Computed values

Within DFT (PBE), Al incorporated on the Ni sublattice (site 5 of 7) in Ni7Pd2Fe2Mn (space group Pm) (with 14.3% aluminum) is found to have a lattice parameter a of 5.271 angstrom, a b of 3.558 angstrom, a unit cell dimension c of 8.329 angstrom, an average distance from the impurity site to the 12 nearest atoms of 2.609 angstrom and a lattice volume change on a per-atom basis of 2.086 %.

SnGe (space group P63mc) was studied in DFT (r2SCAN), where its lattice parameter a equals 4.322 angstrom and its unit cell dimension c equals 7.117 angstrom.

Within DFT (PBEsol), Cu incorporated on the Cd sublattice (site 3 of 3) in ZnCdTe2 (space group P3m1) (site fraction 1/9) is found to have a lattice parameter a of 4.400 angstrom, a unit cell dimension c of 21.75 angstrom, an average distance from the impurity site to the 4 nearest atoms of 2.543 angstrom and a lattice volume change on a per-atom basis of -2.147 %.

Cu4TiP2As2 (space group P4/mmm) was studied in DFT (PBE), where its lattice parameter a equals 3.579 angstrom and its unit cell dimension c equals 11.69 angstrom.